crystal	symmetry	system	method	remark	result
aqueous conversion of [Cu(C9H6NO)(H2O)4]⁺ (octahedral, doublet, ligand bound by 1 phenolic O and 1 ring N) to [Cu(C9H6NO)(H2O)2]⁺ (square planar, doublet, ligand bound by 1 phenolic O and 1 ring N)	-	balanced by liquid water; ligand, in any protonation state: 8-hydroxyquinolinate	ωB97M-V/SMD//B3LYP-D4 with no outer waters	not checked against measurements	standard free energy change ΔG° at 25 °C 5.8 kJ/mol
clean AlN(0001)-(2×2) surface with Al adatoms	-	reaction Si2H6(g) → SiH3* + SiH3* (dissociative adsorption; SiH3 goes to the Al adatom and SiH3 to the Al rest atom) at an adatom and the nearest rest atom (bare Al and bare Al), 1.00 nm² supercell	r2SCAN+rVV10	not checked against measurements; one fragment hasn't reached its own site; other bonds change too; the product isn't quite the equation's	E(product) − E(separated reactants) -1.86 eV
surface-fluorinated monoclinic ZrO2(-111) (F coverage: 18.0 atoms/nm²)	-	ligand transfer F* + NbCl5 → Cl* + NbFCl4, which hands Cl to a top Zr atom (originally bonded to 5 F and 3 O), 1.33 nm² surface cell	HSE06-D3(BJ)//r2SCAN+rVV10	not checked against measurements; other bonds change too; the product has a lower form; the starting site has a lower form; the surface is metastable, as it has a lower form	energy of the separated products relative to the separated reactants 0.90 eV; reaction energy of the product desorption step 1.38 eV
reactant complex of the gas-phase protolysis Ir(acac)(cod) + HN(CH3)2 → Ir(N(CH3)2)(cod) + Hacac	-	singlet; Hacac: acetylacetone (enol), acac: acetylacetonate, cod: 1,5-cyclooctadiene	PW6B95-D3(BJ)//ωB97X-D3(BJ)	not checked against measurements	ΔH(298 K) relative to separated reactants -14.0 kJ/mol
wurtzite GaN	P63mc, #186	iridium in an interstitial position, charge +2, spin 1/2, about Cs symmetry, nucleus: Ga with 3 N at 1.86 to 2.08 Å and 1 Ir at 2.33 Å, 2.33 Å from the atom with the most spin, mean of 2 alike	DFT-HSE06	this charge is never the stable one	⁶⁹Ga quadrupole coupling constant 62.7 MHz; asymmetry of the EFG tensor 0.71; local spin population from Voronoi analysis -0.001 electrons; site-projected net spin of s character (PAW sphere) -0.001 electrons; d-orbital spin population in the atom's PAW sphere -0.001 electrons
amorphous In-Ga-Zn-O (In:Ga:Zn = 4:1:1)	-	O atom (bonded to 2 In and 2 Ga; 3.50 Å from the defect) at interstitial H (charge -1; as a hydroxyl; nearest metals In at 2.5 Å, In at 2.5 Å, Zn at 2.5 Å, In at 2.8 Å and In at 3.0 Å)	HSE06 on r2SCAN geometries	such values missed their lab check; a learned potential made the glass; metals trap two of the electrons, and in HSE06 such forms are almost never as stable as charge +1; includes a lasting rearrangement of the glass	¹⁷O quadrupole coupling constant (C_Q) -3.33 MHz
Al2Pt	Fm-3m, #225	fluorite, under uniaxial compressive stress in the [111] direction	DFT-r2SCAN	past the first instability in r2SCAN	E_strain at 20% compressive strain 350.4 meV atom⁻¹; E_strain at 22% compressive strain 428.2 meV atom⁻¹; E_strain at 24% compressive strain 509.3 meV atom⁻¹
TiN(001)/a-SiO2/TiN(001) MIM structure with 1.7 added oxygen atoms per nm²	-	N on O's site (1.9 Å into the amorphous SiO2 from the electrode's outer plane; nearest its centre are N at 0.0 Å, Si at 1.6 Å and Si at 1.7 Å) in a stack	PBEsol on r2SCAN geometries	atoms' shifts narrowly missed their lab check; one small model of the interface	initial-state Si 2p binding energy shift due to the defect, for a single atom 3.2 Å from the defect centre -0.14 eV
Sn/1T-PtSe2 monolayer (single adatom)	-	-	r2SCAN+rVV10	this method missed its lab check on metal adatoms; may depend on the cell and k-mesh	energy of adsorption from the free atom (negative for stable adsorption) -1.658 eV
α-Al2O3	R-3c, #167	ruthenium in an interstitial position, spin-1/2 center with charge +3 and roughly C1 symmetry	r2SCAN on HSE06 geometries	-	total aluminum spin population 0.01 electrons; total oxygen spin population 0.21 electrons; total ruthenium spin population 0.78 electrons
Ti(C6H6)2 adsorbed on Si-terminated C54-TiSi2(111) precovered with 5.5 I per nm²	-	1.82 nm² cell	optB88-vdW//rev-vdW-DF2	the same calculation in rev-vdW-DF2 missed its lab check on clean surfaces; it binds differently on the clean surface	change in adsorption energy relative to the clean surface (positive = weaker binding) -0.26 eV
the reaction IrF6* + Si* → IrF5* + SiF* on Si-terminated IrSi(011) (axes b < a < c) precovered with 7.6 Si per nm²	-	1.57 nm² cell	rev-vdW-DF2	this method missed its lab check on clean surfaces' barriers; the surface itself rearranges; the clean surface's value is doubtful; only an estimate, as no saddle converged; it binds differently on the clean surface; the top lies below the separated reactants or products	ΔETS relative to the clean surface (gas-phase reference for both) -1.78 eV